Computed values

- Li12Ag6In in R-3, (5-3-22) surface: r²SCAN surface energy 0.65 J/m2
- (101̄1)-oriented Sr₃MnN₃ surface in P6₃/m: r²SCAN surface energy 0.81 J/m2
- (001)-oriented TbFeAl surface in Amm2: r²SCAN surface energy 1.36 J/m2
- Hg₂MoO₃(SeO₃) in Pbcm, (100) slab: r²SCAN surface energy 0.32 J/m2
- (110)-oriented C11b Ti₂Pd surface: r²SCAN surface energy 2.12 J/m2
- (101)-oriented HoGa₆ surface in P4/nbm: r²SCAN surface energy 0.88 J/m2
- (001)-oriented TaPd₁₂In₃ surface in I4/mmm: r²SCAN surface energy 1.43 J/m2
- (114)-oriented ordered BeSn₀.₅Si₀.₅P₂ surface in I4̄: r²SCAN (remark: may be polar) surface energy 1.19 J/m2